Computed values

compound	space group	functional	result
C₇H₆CuIN₄	No. 2	r²SCAN with spin–orbit coupling	spin splitting ΔE_VB 0.00 meV; linear spin-splitting coefficient for holes 0.00 eV Å; spin-splitting energy ΔE (CB) 0.00 meV; spin-splitting coefficient α_CB 0.00 eV Å
winstanleyite (TiTe₃O₈)	-	DFT-r2SCAN	ratio of bulk modulus to shear modulus 0.84; longitudinal sound velocity 4.25 km s⁻¹; shear sound velocity 2.89 km s⁻¹; average sound speed v_avg 3.15 km s⁻¹; Θ_D 388 K; κ_ph,min 0.96 W/m·K